Simulation summary

- gas-phase reaction Ni(acac)2 → Ni(acac)(CH3) + CH3C(O)CHCO, acac: acetylacetonate: transition-state theory on PBE0-D3(BJ) with Lindemann falloff (remark: the same calculation in ωB97M-V missed its lab check on main-group rates; the saddle lies below the separated products; a ground state's spin is unsure; a bond opens before this saddle, over an unknown barrier; the products need a change of spin) decadic logarithm of the maximum rate coefficient in s⁻¹ at 300 °C in 100 Pa of N₂ -5.3
- atomic I adsorbed on Ru/Si-terminated CsCl-type RuSi(110) precovered with 2.9 Me-amd per nm², 1.7 nm² cell, Me-amd: N,N'-dimethylacetamidinate: rev-vdW-DF2 (remark: this method missed its lab check on clean surfaces; the layer rearranges into a higher form than its reference, and a lower one may exist; the clean surface's cell may differ in width) weakening of adsorption relative to the clean surface (positive if weaker) 0.14 eV
- palladium monosilicide (PdSi) (#62), substitutional C (C_Si) in the off-centre configuration: r2SCAN meta-GGA (remark: not checked against measurements) relative formation energy of C (most stable site = 0) under extreme Pd-rich conditions, at which a native defect forms at no energy cost 0.24 eV, relative formation energy of C (most stable site = 0) under extreme Si-rich conditions, at which a native defect forms at no energy cost 3.26 eV, defect formation energy relative to the lowest-energy C site, with chemical potentials halfway between their extremes 1.75 eV
- gaseous benzotriazole: ωB97M-V//ωB97X-D3(BJ) cation energy change on optimisation from the neutral molecule's geometry -0.19 eV
- isolated neutral Al–Hf diatomic system, energetically most favorable electronic state identified: scalar-relativistic r2SCAN energy gap between the two lowest electronic configurations found at 0.25 Å 0.28 eV, energy gap between the two lowest electronic configurations found at 0.3 Å 0.06 eV, energy gap between the two lowest electronic configurations found at 0.35 Å 0.56 eV, energy gap between the two lowest electronic configurations found at 0.6 Å 0.07 eV, energy gap between the two lowest electronic configurations found at 0.7 Å 0.96 eV, energy gap between the two lowest electronic configurations found at 0.8 Å 0.02 eV
- gas-phase dissociative electron attachment e⁻ + TaEtCl3 → TaEtCl2⁻ + Cl: B2GP-PLYP-D3(BJ)//ωB97X-D3(BJ) (remark: not checked against measurements; a ground state's spin is unsure) 0 K thermochemical limit for the reaction 3.65 eV
- one extra Ca atom in carbon-doped silicon oxide (SiCOH) with a 1:3 methyl-to-Si ratio, net charge +1, Fermi energy at midgap, cell average over ground-state sites: DD-PBE0 on r2SCAN geometries (remark: not checked against measurements; the glass is a bond-switching model) E_sol (ref. free Ca atom) -2.36 eV
- HfZrO4 (Pc), Mn on Hf's site, net spin 4 μB at charge -1 and 5 μB at charge -2: HISS (remark: such values missed their lab check) FWHM at 0 K of the luminescence from electron capture by a centre of charge -1 0.68 eV
- In-Ga-Zn oxide (amorphous, 2:2:1 metal atomic ratio), O atom (neighbours Ga at 1.93 Å (which has 6 O), In at 2.14 Å (6 O), In at 2.17 Å (5 O), In at 2.27 Å (6 O); 2.45 Å from the defect) at interstitial H (charge -1; as H on metal; nearest metals Zn at 1.9 Å, In at 1.9 Å, In at 2.1 Å, In at 3.2 Å and In at 3.3 Å): r2SCAN meta-GGA (remark: such values missed their lab check; a learned potential made the glass; usually not the lowest form at this charge) C_Q(¹⁷O) 1.39 MHz, asymmetry parameter η of the electric field gradient tensor 0.46
- amorphous Al₂O₃ with 7.2×10¹⁴ OH/cm², reaction O-H* + MoO2Br2 → O-MoO2Br* + HBr at a full inhibitor layer of aniline (bound by aniline + OH* → C6H6N* + H2O; 4.5 per nm²), 1.11 nm² supercell, gas pressure 10 Pa: transition-state theory on rev-vdW-DF2//r2SCAN+rVV10 (remark: not checked against measurements; from a constrained structure, not a true saddle; one patch of a glass that a learned potential made; the slab has a lower form; the top may be a constrained point on the way into the layer; with estimated vibrations) log10(k/s⁻¹) from the adsorbed state at 400 °C -1.6
- 3C-silicon carbide, Cu on the C site (CuC): HSE06 hybrid DFT (remark: less sure for a partly filled d or f shell; a lower state may be missing; a charge may not be stable; this method missed its lab check) charge-state transition level (+/2+) referenced to the VBM 1.35 eV, charge-state transition level (+/2+) under the CBM 0.87 eV
- Si(100)-(2×1) with 0.5 ML NH₂ and 0.5 ML H (one of each on every dimer, NH₂ all on one side of the row), band of the antisymmetric N-H stretch of weakly hydrogen-bonded NH2 bonded to Si (one mode per cell) at the reacting site after the step N-H* + MoO2Cl2 → N-MoO2Cl* + HCl, 1.2 nm² surface cell: r2SCAN+rVV10 (remark: not checked against measurements; this method's intensities are noisy on Si and Ge, and weak ones by twofold or more; the product may have lower forms) per-cell infrared absorption intensity for light polarized normal to the surface 0.6 km/mol
- In-Ga-Zn oxide (amorphous, 4:2:3 metal atomic ratio), In atom (bonded to 6 O; 3.59 Å from the defect) at an O vacancy (charge +2; the missing O was bonded to 1 In, 1 Ga and 1 Zn; nearest metals Zn at 2.0 Å, Ga at 2.5 Å, In at 2.5 Å, Zn at 3.2 Å and Ga at 3.6 Å): LAK on r2SCAN geometries (remark: such values missed their lab check, which had only other elements; a learned potential made the glass) ¹¹⁵In C_Q -200 MHz
- isolated neutral Pd–Bi diatomic system, state: lowest found, energy reference: free atoms: scalar-relativistic LDA (remark: not checked against measurements; lacks spin-orbit coupling, which matters here) interaction potential at an internuclear distance of 1.2 Å 134.2 eV, interaction potential at an internuclear distance of 1.3 Å 86.07 eV, interaction potential at an internuclear distance of 1.4 Å 54.41 eV, interaction potential at an internuclear distance of 1.5 Å 33.92 eV, interaction potential at an internuclear distance of 1.6 Å 20.44 eV, interaction potential at an internuclear distance of 1.8 Å 5.827 eV
- OH-terminated a-MoO₃ (4.1 OH/nm²) as a model for molybdenum native oxide, reaction Ru(dmpd)2 → C14H21Ru* + H* (by C-H scission; Ru(dmpd)2 = bis(2,4-dimethylpentadienyl)ruthenium), 1.46 nm² supercell, gas pressure 10 Pa: transition-state theory on optB88-vdW//r2SCAN+rVV10 (remark: r2SCAN+rVV10 missed its lab check on sticking probabilities; a structure isn't fully relaxed; from a constrained structure, not a true saddle; includes a surface proton's move; its electronic state is in doubt; one patch of a glass that a learned potential made; with estimated vibrations) log10(k/s⁻¹) from the adsorbed state at 250 °C -5.1
- zinc-blende aluminum phosphide (#216), O interstitial defect (Oᵢ), [defect] = 1×10²⁰ cm⁻³, q = -2, ignoring scattering from mobile carriers: PBEsol (partly with r2SCAN force constants) + T-matrix and Boltzmann transport (remark: the same calculation in r2SCAN missed its lab check on dopants that give free carriers; the defect's scattering is probably a little low) LTC at room temperature with the defect modelled as massless and altering only the interatomic force constants 45.2 W/mK
- amorphous InGaZnO4 of low density (5.24 g/cm³), Ga atom (neighbours O at 1.87, 1.90, 1.92, 1.93 and 1.98 Å; nearest metal Ga at 2.70 Å; 4.94 Å from the defect) at an O vacancy (charge +1; the missing O was bonded to 1 In, 1 Ga and 1 Zn; nearest metals In at 2.3 Å, Zn at 2.6 Å, Zn at 2.8 Å, Ga at 2.9 Å and In at 3.1 Å): r2SCAN meta-GGA (remark: not checked against measurements; a learned potential made the glass; it may ionize in a larger cell; this method's Ga and In couplings were 30 to 70% too small in two measured radicals; the isotropic part lacks core polarization; this form is never the stable one in HSE06) ⁶⁹Ga isotropic HFC constant 94.1 MHz, ⁶⁹Ga hyperfine tensor eigenvalue closest to zero 91.3 MHz, ⁶⁹Ga hyperfine principal value (intermediate in magnitude) 91.6 MHz, ⁶⁹Ga hyperfine tensor eigenvalue of greatest magnitude 99.4 MHz
- zinc-blende SiGe (F-43m), Ga migration by the interstitial mechanism, an ordered alloy, path: the lowest for long-range travel, charge +1: r2SCAN meta-GGA (remark: not checked against measurements) diffusion barrier at -1.5% volume change under isotropic (hydrostatic) strain 1.437 eV, diffusion barrier at +1.5% volume change under isotropic (hydrostatic) strain 1.377 eV, minimum hopping barrier among orientations at ε_biaxial = -2% in the (001) plane 1.440 eV, minimum hopping barrier among orientations at ε_biaxial = +2% in the (001) plane 1.336 eV, Em under [110] uniaxial stress at -1% strain (most favourable orientation) 1.370 eV, Em under [110] uniaxial stress at +1% strain (most favourable orientation) 1.343 eV
- unsupported 8-cation-layer (110) slab cleaved from ferroelectric o-HfO₂ (Pca21), c as polar axis, peroxo groups on both surfaces from 1 additional O per 36 Å² on each: HSE06 on r2SCAN+rVV10 geometries (remark: not checked against measurements; the k-mesh can miss a band edge) electron affinity Eea of the termination with the higher vacuum energy, using the bulk conduction band edge 3.21 eV, bulk-referenced electron affinity (lower-vacuum-level side) 1.26 eV
- wz-CoO(0001) with 5.7 bridging OH nm⁻², as a model of the native oxide on cobalt, MoF6 adsorbed, surface cell area 1.40 nm²: rev-vdW-DF2//r2SCAN+rVV10 (remark: not checked against measurements; includes a rearrangement of the surface; this method nearly closes the oxide's gap) adsorption energy for molecular (undissociated) adsorption, negative if favorable -2.64 eV
- a 6-atom Ta cluster on α-cristobalite SiO2(101) with 4.9 single silanols per nm², lowest form found, unreacted with the surface: r2SCAN+rVV10 (remark: this method missed its lab check; may include a change of the surface itself; rests on an intact structure that is metastable against reacting with the surface; the program warned about an electronic state) energy to remove one atom from the cluster as an isolated adatom 4.93 eV
- dissociation of adsorbed SiF₃I into SiF₃* and I* on Si-terminated t-WSi₂(112) (tetragonal): RPBE//rev-vdW-DF2 (remark: not checked against measurements) reaction energy for separately adsorbed reactants and products -1.47 eV
- Ta((CH₃)₃CNH₂)(NH₂)* → Ta(NH₂)* + (CH₃)₃CNH₂* on the N-terminated ε-TaN(101̄1) surface: rev-vdW-DF2 (remark: this method missed its lab check) forward barrier Ea,fwd, referenced to the adsorbed reactant 1.17 eV
- clean Mo(110), reaction Ti(NMe2)4 → C8H23N4Ti* + H* (by C-H scission; Ti(NMe2)4 = tetrakis(dimethylamido)titanium), surface cell area 1.12 nm²: rev-vdW-DF2//r2SCAN+rVV10 (remark: r2SCAN+rVV10 missed its lab check on barriers) ΔE‡ (from the adsorbed state) 0.40 eV, apparent activation energy relative to the separated reactants -2.70 eV